Calculated properties

## rhombohedral SrBaAsI (space group #160)
HSE06 results
volume: 39.2 Å³/atom

## orthorhombic RhLa2C (space group #71)
HSE06 results
calculated band gap: 0.00 eV

## tetragonal InCu2Au (space group #119)
r2SCAN results
density of states within about 0.2 eV of the Fermi level: 0.297 states/eV per atom
mean Fermi velocity: 10.76 10⁵ m/s
Drude plasma energy (mean over directions): 8.189 eV
Drude plasma energy (in the basal plane): 8.279 eV
Drude plasma energy (along c): 8.007 eV
resistivity times mean free path, ρλ (mean over directions): 8.841 10⁻¹⁶ Ω m²

## cubic GaMn2Ti (space group #225), (001) plane strained biaxially by -2.4%
PBEsol results
volume: 12.3 Å³/atom

## monoclinic NiFBr (space group #11)
LDA results
largest spin moment on one atom: 1.476 μB

## MgTlF3 (space group Pm-3m)
AFQMC results
cohesive energy: 4.338 eV/atom

## monoclinic Al3Ag (space group #15)
HISS results
calculated band gap: 0.00 eV

## monoclinic ordered Mg0.5Hg0.5O (space group #15)
OFR2 results
hole mass (harmonic mean over directions): 1.088 m_e

## monoclinic SnCuYSeS2 (space group #9)
PBEsol results
mean electron mass: 0.69 m_e

## cubic InPdPtSc (space group #216)
MACE-MPA-0 (machine-learned potential) results
lowest optical phonon at the zone centre (negative if imaginary): 76.70 cm⁻¹

## monoclinic NbSi4GeC4 (space group #8)
HSE06 results
energy of formation: 0.14 eV/atom

## rhombohedral ordered Cd0.5Hg0.5S0.5Se0.5 (space group #160)
r2SCAN results
lowest optical phonon at the zone centre (negative if imaginary): 19.96 cm⁻¹